Simulation summary

GGA-PBE run on hexagonal Co2Ge [P63/mmc], at 6 GPa finished: density of states N(E) averaged over approximately E_F ± 0.2 eV = 1.060 states/eV per atom